- NbC (P-6m2, No. 187): DFT-LDA DOS near E_F (about ±0.2 eV) 0.806 states/eV per atom, mean Fermi speed 3.742 10⁵ m/s
- ordered Hf0.2Zr0.8Zn (P4/mmm, No. 123), +0.8% [100] uniaxial strain: OFR2 DOS near E_F (about ±0.2 eV) 0.280 states/eV per atom
- Y3Ni2Ag3 (P-62m), -2% biaxial strain in the (0001) plane: DFT-LDA (remark: doubtful: the average over energy may be far from the value at the Fermi level itself, and can even change the other way) DOS near E_F (about ±0.2 eV) 0.702 states/eV per atom
- AuSbTe (C2/m, No. 12): SCAN DOS near E_F (about ±0.2 eV) 0.270 states/eV per atom
- ordered Ge0.8Si0.2C (Cm, No. 8), +1.5% [010] uniaxial strain: GFN1-xTB (tight binding) DOS near E_F (about ±0.2 eV) 0.115 states/eV per atom
- IrCo2NiGe4 (Pm, No. 6): WC DOS near E_F (about ±0.2 eV) 0.471 states/eV per atom
- Ti2WMn3 (P4/mmm, No. 123): BEEF-vdW DOS near E_F (about ±0.2 eV) 0.614 states/eV per atom, electron spin polarization in an energy window around E_F -33.86 %, maximum local spin moment 0.634 μB
- Hf5Sb4 (I4/m, No. 87): mBEEF DOS near E_F (about ±0.2 eV) 0.854 states/eV per atom
- AlGeTe3 (P21/m, No. 11), at the lattice parameters of InGeTe3: DFT (PBEsol) DOS near E_F (about ±0.2 eV) 0.397 states/eV per atom
- Mg4NiPdGe2 (P-6m2, No. 187), at the lattice parameters of Mg4PtPdGe2: DFT (r2SCAN) DOS near E_F (about ±0.2 eV) 0.261 states/eV per atom
- ScZr2Rh4Zn (R-3m, No. 166): DFT-LDA DOS near E_F (about ±0.2 eV) 0.650 states/eV per atom
- MnFe2Al3 (P4/mmm, No. 123): hybrid DFT (HSE06) (remark: doubtful: it relaxed to a cell whose proportions differ from the given one's by over 8%) DOS near E_F (about ±0.2 eV) 0.304 states/eV per atom, electron spin polarization in an energy window around E_F -49.19 %, maximum local spin moment 3.921 μB
- Pt7Ge (Fm-3m, No. 225): WC DOS near E_F (about ±0.2 eV) 1.092 states/eV per atom
- Fe5Ir (Cmmm, No. 65): DFT (r2SCAN) DOS near E_F (about ±0.2 eV) 0.521 states/eV per atom, electron spin polarization in an energy window around E_F -43.10 %, maximum local spin moment 2.850 μB
- LaPtGaSi (Cmcm, No. 63): hybrid DFT (HSE06) DOS near E_F (about ±0.2 eV) 0.338 states/eV per atom
- Ba4Fe (Pm-3m, No. 221): HISS DOS near E_F (about ±0.2 eV) 0.584 states/eV per atom, electron spin polarization in an energy window around E_F -17.76 %, second-order elastic constant C11 -0.73 GPa, second-order elastic constant C12 23.26 GPa, second-order elastic constant C44 9.35 GPa, maximum local spin moment 3.047 μB
- Ti2Co (I4/mmm, No. 139), +2.4% [110] uniaxial strain: HSE03 DOS near E_F (about ±0.2 eV) 0.611 states/eV per atom, electron spin polarization in an energy window around E_F 15.28 %, maximum local spin moment 1.683 μB, strain energy 5.229 meV/atom, stress along the uniaxial loading direction (positive for tension) 4.543 GPa
- Ir3Co5 (Pmm2, No. 25): DFT (PBEsol) (remark: doubtful) DOS near E_F (about ±0.2 eV) 1.218 states/eV per atom
- L10 VRh: PBEsol+SOC DOS near E_F (about ±0.2 eV) 1.078 states/eV per atom
- Zr3SSe3Te2 (P3m1, No. 156), (0001) in-plane biaxial strain of -2.4%: rev-vdW-DF2 DOS near E_F (about ±0.2 eV) 0.274 states/eV per atom, strain energy 9.987 meV/atom, direction-averaged in-plane stress σ_ip (positive for tension) -2.397 GPa
- ordered LaCuAl0.5Ga2.5 (Amm2, No. 38): HISS DOS near E_F (about ±0.2 eV) 0.266 states/eV per atom
- Hf2AlN (R-3m, No. 166): mBEEF DOS near E_F (about ±0.2 eV) 0.330 states/eV per atom, mean Fermi speed 5.236 10⁵ m/s
- CTe2 (P-3m1, No. 164): DFT-LDA DOS near E_F (about ±0.2 eV) 0.623 states/eV per atom, mean Fermi speed 6.747 10⁵ m/s
- TaNb4As5 (R-3m), at 6 GPa: DFT (PBEsol) DOS near E_F (about ±0.2 eV) 0.805 states/eV per atom